Simulation summary

crystal	system	functional	remark	result
a-InGaZnO4 (cooling rate 3 K/ps)	O atom (bonded to 1 In, 2 Ga and 1 Zn; 3.18 Å from the defect) at interstitial H (charge +1; as a hydroxyl; nearest metals Zn at 2.3 Å, In at 2.7 Å, In at 2.7 Å, In at 2.8 Å and Zn at 3.0 Å)	HSE06 on r²SCAN geometries	such values missed their lab check; a learned potential made the glass	¹⁷O quadrupole coupling C_Q (eQV_zz/h) 3.63 MHz
methylated amorphous SiO2 (a model of SiOCH), with 2.8 Si-CH3 and 1.4 OH per nm²	reaction [C4H12NSi]* + Ru(C6H6)(chd) → [C4H12NSi]Ru(C6H6)* + chd (Ru(C6H6)(chd) = (benzene)(1,3-cyclohexadiene)ruthenium) at a full inhibitor layer of bis(dimethylamino)dimethylsilane (bound by SiMe2(NMe2)2 + H* → SiC4H12N* + C2H7N; 0.7 per nm²), 1.45 nm² cell	r²SCAN+rVV10	not checked against measurements; from a constrained structure, not a true saddle; one patch of a glass that a learned potential made; the products lie above the transition state; the slab may have a lower form	ΔE_TS (vs. separated reactants) 1.72 eV